Within SCAN, BaGePRu₂ (I4mm, #107) is found to have a volume of 20.3 Å³ per atom.
Ag₂MgSe₄ (I4₁/a, #88) was studied in r²SCAN+SOC, where its volume equals 22.5 Å³ per atom.
Within r2SCAN meta-GGA, TiAuZn (P4mm) is found to have a resistivity times mean free path, ρλ (mean over directions) of 11.17 10⁻¹⁶ Ω m², a resistivity times mean free path, ρλ (in the basal plane) of 9.613 10⁻¹⁶ Ω m² and a resistivity times mean free path, ρλ (along c) of 16.52 10⁻¹⁶ Ω m².
Within Stillinger-Weber (force field), Cd3Zn2S4Se (R3m) (-0.5% uniaxial strain along [11-20]) (remark: without LO-TO splitting) is found to have a highest zone-center phonon frequency of 444 cm⁻¹.
AuSc₂Si₂Zn (P-6m2, #187) was studied in DFT (PBEsol), where its density of states within about 0.2 eV of the Fermi level equals 0.555 states/eV per atom.
Within r2SCAN meta-GGA, NbWZr (Imma, #74) is found to have a density of states within about 0.2 eV of the Fermi level of 0.760 states/eV per atom, a Drude plasma energy (mean over directions) of 3.729 eV and a resistivity times mean free path, ρλ (mean over directions) of 14.65 10⁻¹⁶ Ω m².
Cd2GeSiAs4 (I-42m) was studied in MACE-MPA-0 (machine-learned potential), where its elastic constant C44 equals 22.26 GPa, its highest zone-centre vibration of the computed cell equals 320.6 cm⁻¹, its Poisson's ratio (Hill average) equals 0.369, its longitudinal speed of sound in a polycrystal equals 3.756 km/s, its transverse speed of sound in a polycrystal equals 1.712 km/s and its elastic Debye temperature equals 194.4 K.
AlBaInSe₂Te₂ (Ama2, #40) was studied in r²SCAN+D3(BJ)-ATM, where its hole mass (harmonic mean over directions) equals 0.744 m_e and its energy of mixing from BaAl2Se2Te2 and BaIn2Se2Te2 in the Cccm structure equals 5.061 meV/atom.